With GGA-PBEsol, we obtain for Ag2InBS4 (I-4, tetragonal) a hole eff. mass (directional harmonic avg.) of 0.705 m_e.
Calculations on AlNbF8 (Amm2, orthorhombic) with rev-vdW-DF2 (remark: doubtful) yield a hole eff. mass (directional harmonic avg.) of 9.053 m_e.
With GFN1-xTB (tight binding), we obtain for Si2C3 (C2/m, monoclinic) a hole eff. mass (directional harmonic avg.) of 0.803 m_e.
Calculations on TlH2N (P21/m) (+1% biaxial strain in the (001) plane) with vdW-DF2 (remark: doubtful: a label or description may not fit the structure that was computed) yield a hole eff. mass (directional harmonic avg.) of 0.790 m_e.
Calculations on Pb4Hg3S6Se (R3m, rhombohedral) with r²SCAN yield a hole eff. mass (directional harmonic avg.) of 0.288 m_e.
With r2SCAN+rVV10, we obtain for AgNaTa2O6 (Amm2, orthorhombic) (remark: doubtful) a hole eff. mass (directional harmonic avg.) of 1.666 m_e.
With GGA-PBEsol, we obtain for RbBaTeF (P4/nmm, tetragonal) a hole eff. mass (directional harmonic avg.) of 1.070 m_e.
With GGA-PBEsol, we obtain for ordered Zr0.75Ti0.25O2 (P-43m, cubic) (at 2.5 gigapascals) (remark: doubtful) a hole eff. mass (directional harmonic avg.) of 2.241 m_e.
Calculations on Cu3TaS3Te (R3m, rhombohedral) ([1-100] axis strained uniaxially by -2%) with SCAN+rVV10 yield a hole eff. mass (directional harmonic avg.) of 0.633 m_e.
With GGA-PBEsol, we obtain for GeSiO3 (P2/c, monoclinic) a hole eff. mass (directional harmonic avg.) of 3.215 m_e, a shear modulus (VRH average) of 29.56 GPa, an aggregate Young's modulus Y (VRH) of 70.64 GPa, a Poisson's ratio from the Hill-averaged bulk and shear moduli of 0.195 and an aggregate compressional wave velocity V_P of 4.724 km/s.
Calculations on C2H10N2O5 (P2_12_12, orthorhombic) (at 2 gigapascals) with TASK (remark: doubtful) yield a hole eff. mass (directional harmonic avg.) of 5.261 m_e.
With r²SCAN, we obtain for Cs2BaPb2Te4 (C2/m, monoclinic) (shear strain of +1.2% between the [001] and [010] directions) a hole eff. mass (directional harmonic avg.) of 1.141 m_e, a strain energy per atom of 0.137 meV per atom and a shear stress of 0.079 GPa.